First-principles data

Crystal	Symmetry	Method	Remark	Mixing energy relative to Y₅ScN₆ and Ga₅ScN₆ in the C2/m structure [meV/atom]
ScGaY₄N₆	C2/m, #12	AM05	doubtful: it includes the strain energy of another functional's geometry	77.68
Y2Ga3ScN6	C2	GGA-PBEsol	doubtful: the cell and its end members may not have kept one structure	91.01